DFT results

| Compound | Symmetry | Method | Result |
|---|---|---|---|
| AgPt2SbO4 | Immm | PBE | V/N 14 Å³ per atom |
| GeSi3 | R3m | GFN1-xTB (tight binding) | lowest zone-centre optic mode frequency (negative when imaginary) 79.56 cm-1 |
| GeSn | F-43m | GFN1-xTB (tight binding) | V/N 28 Å³ per atom |
| fluorite calcium fluoride | - | rSCAN | lowest zone-centre optic mode frequency (negative when imaginary) 276.2 cm-1 |